When monoclinic KTcO(AsO4) (C2/c) is calculated with r²SCAN, the formation energy is -1.61 eV/atom. We ran r²SCAN on tetragonal CaZn2Sn2 (I4/mmm) and found that its formation energy is -0.29 eV/atom. When orthorhombic FeOCl·H2O (Aem2) is calculated with r²SCAN+rVV10, the formation energy is -1.20 eV/atom. We ran r²SCAN+D4 on SbONCl8 (P1) and found that its formation energy is -0.55 eV/atom. When LaTiSbO6 (P312) is calculated with PBE, the formation energy is -2.58 eV/atom. When orthorhombic In9Pb2Bi9 (Pmm2) is calculated with r²SCAN, the formation energy is -0.05 eV/atom. We ran r²SCAN+U on orthorhombic MnTiO4 (Pmmm) and found that its formation energy is -2.55 eV/atom. When inverse spinel NiCo2O4 (Imma) is calculated with HSE06, the formation energy is -1.35 eV/atom. We ran PBE on monoclinic EuGdO2Br (C2/m) and found that its formation energy is -2.94 eV/atom. We ran r²SCAN+rVV10 on triclinic MnWO5 (P-1) and found that its formation energy is -2.17 eV/atom. We ran r²SCAN on hexagonal Cs3AgO (P63/mmc) and found that its formation energy is -0.68 eV/atom. We ran r²SCAN+rVV10 on orthorhombic K2AgTaSe4 (Fddd) and found that its formation energy is -1.02 eV/atom. When tetragonal La2O2(SO4) (I-42m) is calculated with r²SCAN, the formation energy is -2.88 eV/atom. When monoclinic HgTi4WF4 (Cm) is calculated with r²SCAN+rVV10, the formation energy is -1.94 eV/atom. We ran r²SCAN+rVV10 on Tl4Mn3Se5 (Cm) and found that its formation energy is -0.66 eV/atom. When tetragonal K2NaPdF6 (I4/mmm) is calculated with r²SCAN, the formation energy is -2.48 eV/atom.